BaSi4O9 [P-6c2] by HSE06 => κ-weighted median phonon MFP (HSE06, BTE, 300 K) 6.9 nm, four-phonon scattering fraction for heat-carrying phonons at 300 K (BTE, HSE06) 8.7 %
Ag$_3$V$_2$O$_8$ [P$\bar{1}$, #2] by HSE06 => κ-weighted median phonon MFP (HSE06, BTE, 300 K) 37.8 nm, four-phonon scattering fraction for heat-carrying phonons at 300 K (BTE, HSE06) 18.3 %
CuInF$_6$ [R$\bar{3}$, #148] by HSE06 => κ-weighted median phonon MFP (HSE06, BTE, 300 K) 26.3 nm, four-phonon scattering fraction for heat-carrying phonons at 300 K (BTE, HSE06) 11.4 %
RbCuMnS2 [I-4m2] by HSE06 => κ-weighted median phonon MFP (HSE06, BTE, 300 K) 14.2 nm, four-phonon scattering fraction for heat-carrying phonons at 300 K (BTE, HSE06) 20.4 %
nickel(II) sulfate [Cmcm, #63] by HSE06 => κ-weighted median phonon MFP (HSE06, BTE, 300 K) 20.3 nm, four-phonon scattering fraction for heat-carrying phonons at 300 K (BTE, HSE06) 9.0 %
copper metavanadate [P$\bar{1}$, #2] by HSE06 => κ-weighted median phonon MFP (HSE06, BTE, 300 K) 4.1 nm, four-phonon scattering fraction for heat-carrying phonons at 300 K (BTE, HSE06) 22.0 %
BeZnGe$_2$Sb$_4$ [I$\bar{4}$2m, #121] by HSE06 => κ-weighted median phonon MFP (HSE06, BTE, 300 K) 537.5 nm, four-phonon scattering fraction for heat-carrying phonons at 300 K (BTE, HSE06) 11.4 %, relative increase in HSE06 κ$_{ph}$ at T = 300 K with all elements monoisotopic 3.9 %
NiAsO$_4$ [I4$_1$md, #109] by HSE06 => κ-weighted median phonon MFP (HSE06, BTE, 300 K) 23.7 nm, four-phonon scattering fraction for heat-carrying phonons at 300 K (BTE, HSE06) 10.5 %
Gd$_3$AlO$_6$ [Cmc2$_1$, #36] by HSE06 => κ-weighted median phonon MFP (HSE06, BTE, 300 K) 46.3 nm, four-phonon scattering fraction for heat-carrying phonons at 300 K (BTE, HSE06) 7.1 %
Magnéli phase tetravanadium heptoxide by HSE06 => κ-weighted median phonon MFP (HSE06, BTE, 300 K) 56.1 nm, four-phonon scattering fraction for heat-carrying phonons at 300 K (BTE, HSE06) 2.5 %
Ca$_4$CrN$_4$ [Pnma, #62] by HSE06 => κ-weighted median phonon MFP (HSE06, BTE, 300 K) 48.2 nm, isotropic average of κ$_l$ at 300 K in the absence of isotopic disorder (HSE06 Boltzmann transport calculation) 3.59 W/mK, four-phonon scattering fraction for heat-carrying phonons at 300 K (BTE, HSE06) 11.2 %
trimanganese tetraoxide [I4$_1$/amd, #141] by HSE06 => κ-weighted median phonon MFP (HSE06, BTE, 300 K) 60.3 nm, four-phonon scattering fraction for heat-carrying phonons at 300 K (BTE, HSE06) 6.8 %, proportion of κ$_{lat}$ remaining with grain-boundary scattering in 50 nm grains at 300 K (HSE06 hybrid functional) 52.1 %